crystal  symmetry  system  theory  remark  result
Ti3Co2NiSi3  Amm2  (110) surface, 5.2 Å film  PBEsol  -  average nearest-neighbour interatomic distance 2.290 Å; slab thickness between the outermost nuclei 4.522 Å; shortest interatomic distance 2.189 Å
InGa5Se3Te2S  -  sheet  revPBE  doubtful: it includes the strain energy of another functional's geometry  mixing energy relative to isostructural In₆Se₃Te₂S and Ga₆Se₃Te₂S sheets 11.39 meV/atom